Simulation summary

SnPtSSe3 (Pm) was studied in HSE06+D3, where its mean Sn-site bond distance (CN = 6) equals 2.652 Å.
Within r2SCAN+rVV10, Sn3WTe2S2Se4 (Pm) is found to have a mean Sn-site bond distance (CN = 6) of 2.739 Å.
Within r2SCAN+D3(BJ), HfSnS2Se2 (P2/m) is found to have a mean Sn-site bond distance (CN = 6) of 2.658 Å.
tin sesquiselenide (C2/c) was studied in DFT-PBEsol, where its mean Sn-site bond distance (CN = 6) equals 3.029 Å.
Within DFT (r2SCAN), SnMnO4 (P21/c) is found to have a mean Sn-site bond distance (CN = 6) of 2.050 Å.
Within DFT (r2SCAN), CdSnSi2O7 (C2) is found to have a mean Sn-site bond distance (CN = 6) of 2.061 Å.
SnPt3S8 (C2/m) was studied in r2SCAN+rVV10, where its mean Sn-site bond distance (CN = 6) equals 2.548 Å.
Within r2SCAN+rVV10, SnGe2Br6 (C2/m) is found to have a mean Sn-site bond distance (CN = 6) of 2.976 Å.